Calculated properties

We ran HSE06 ΔSCF on r2SCAN+rVV10 geometries on a surface Hf atom (bonded to 6 O, and to C of the adsorbate; 1.4 Å below the adsorbate-free surface's top heavy atom) beside intact adsorbed Pt(MeCp)Me3 on clean monoclinic HfO2(-111) slab (adsorption density 0.76 nm⁻²) (remark: its lab check passed, but had no case like this; less sure for a transition metal in a compound) and found that its EB(Hf 4f7/2) − EB(substrate Hf 4f7/2) is 0.12 eV.